Computed values

1. Cd2HfO6Ti (space group R3): HSE06+BSE index of refraction n at a wavelength of 589 nm accounting for electron-hole attraction 2.301